Calculated properties

Within r2SCAN, B migration by the interstitial mechanism in CuAl2 [I4/mcm] (at the highest saddle for diffusion along [001], B next to 4 Al and 2 Cu) is found to have a shortest B-Al distance of 2.11 Å, a shortest B-Cu distance of 2.22 Å, a distance of B from the nearest ideal Al site of 1.73 Å and a length of B's hop of 1.24 Å.